alpha-Al2O3, pair made of a Zn-for-Al substitution and a C-for-Al substitution, charge state 0 by r²SCAN => Q_Al (Bader, single atom at r = 3.9 Å from the defect centre) 2.53 e, Q_Al (Bader, single atom at r = 4.2 Å from the defect centre) 2.52 e, Q_Al (Bader, single atom at r = 5.0 Å from the defect centre) 2.52 e